First-principles data

InSbSe in Pnma, (001) surface by band alignment in G0W0 (on r²SCAN's bands) => G0W0 ionization potential 6.24 eV, E_vac − E_CBM (G0W0, most stable face) 5.05 eV
Dy3NTe3 in P21/c, (11-1) surface by band alignment in G0W0 (on r²SCAN's bands) (remark: about 0.9 eV more on a face of like energy; 4f levels left out) => G0W0 ionization potential 5.85 eV, G0W0 electron affinity 3.68 eV, hole barrier height from Si (G0W0, most stable facet) -0.08 eV
Cs₂SiAs₂ (001) in Ibam, orthorhombic, atoms: as cut by band alignment in G0W0 (on r²SCAN's bands) => G0W0 ionization potential 4.60 eV, G0W0 electron affinity 2.34 eV
Ag₂CdGeSe₂S₂ (100) in C2, monoclinic by band alignment in G0W0 (on r²SCAN's bands) => G0W0 ionization potential 5.97 eV, E_vac − E_CBM (G0W0, most stable face) 4.62 eV
PbHg₂I₆ (100) in C2/c, monoclinic by band alignment in G0W0 (on r²SCAN's bands) => G0W0 ionization potential 7.31 eV, E_vac − E_CBM (G0W0, most stable face) 4.32 eV
scheelite-type CaMoO₄ (001) in I4₁/a, tetragonal by band alignment in G0W0 (on r²SCAN's bands) => G0W0 ionization potential 8.86 eV, E_vac − E_CBM (G0W0, most stable face) 3.18 eV
K₂Te (111) in Fm-3m, cubic by band alignment in G0W0 (on r²SCAN's bands) => G0W0 ionization potential 5.11 eV, E_vac − E_CBM (G0W0, most stable face) 1.08 eV
monoclinic HfMo₂O₈ (001) in C2/c, monoclinic by band alignment in G0W0 (on r²SCAN's bands) (remark: about 1.5 eV more on a face of like energy) => G0W0 ionization potential 9.36 eV, E_vac − E_CBM (G0W0, most stable face) 4.54 eV
Ba₃(BO₃)As (11-20) in P6₃/mmc, hexagonal by G0W0 from r²SCAN, with the vacuum from r²SCAN => G0W0 ionization potential 4.26 eV, G0W0 electron affinity 1.30 eV
MgZn₂Se₃ (010) in Cc, monoclinic, against: ZnSe by band alignment in G0W0 (on r²SCAN's bands) => G0W0 ionization potential 7.19 eV, G0W0 electron affinity 3.87 eV, ΔE_c relative to ZnSe (G0W0) 0.17 eV, one-shot GW hole barrier ΔE_v from ZnSe 0.33 eV, lower of the electron and hole barriers from ZnSe (G0W0) 0.17 eV
AlV₃O₉ (10-1) in C2/c, monoclinic by band alignment in G0W0 (on r²SCAN's bands) (remark: from the mean of two faces 0.4 eV apart; about 1.1 eV less on a face of like energy) => G0W0 ionization potential 10.54 eV, E_vac − E_CBM (G0W0, most stable face) 5.98 eV
NaGaTe₂ (110) in I4/mcm, tetragonal by band alignment in G0W0 (on r²SCAN's bands) (remark: about 1.6 eV more on a face of like energy) => G0W0 ionization potential 4.74 eV, E_vac − E_CBM (G0W0, most stable face) 3.49 eV
NaAlSe₂ (110) in I4/mcm, tetragonal by band alignment in G0W0 (on r²SCAN's bands) (remark: about 2.1 eV more on a face of like energy) => G0W0 ionization potential 5.39 eV, E_vac − E_CBM (G0W0, most stable face) 1.32 eV
SrSn3Se4 in R-3m, (01-18) surface by band alignment in G0W0 (on r²SCAN's bands) => G0W0 ionization potential 4.36 eV, E_vac − E_CBM (G0W0, most stable face) 3.74 eV
InGeTe3 in P-31m, (0001) surface by band alignment in G0W0 (on r²SCAN's bands) => G0W0 ionization potential 6.05 eV, E_vac − E_CBM (G0W0, most stable face) 4.90 eV
Cs₂CuNbSe₄ (001) in Fddd, orthorhombic by band alignment in G0W0 (on r²SCAN's bands) => G0W0 ionization potential 5.06 eV, G0W0 electron affinity 2.25 eV